- methyl-terminated amorphous SiO2 with residual OH (2.8 Si-CH3 and 1.4 OH per nm²), a model of SiOCH, reaction C-H* + RuO4 → C-(RuO4·H)* at a full inhibitor layer of butylphosphonic acid (bound by BuPO3H2 + OH* → PC4H10O3* + H2O; 0.7 per nm²), surface cell area 1.45 nm², p = 10 Pa: transition-state theory on r²SCAN+rVV10 (remark: not checked against measurements; one patch of a glass that a learned potential made; the slab may have a lower form; with estimated vibrations) base-10 logarithm of the per-site net rate in s⁻¹ at 150 °C, assuming no competing reactions -9.6, base-10 logarithm of the per-site net rate in s⁻¹ at 250 °C, assuming no competing reactions -7.7, base-10 logarithm of the per-site net rate in s⁻¹ at 350 °C, assuming no competing reactions -6.7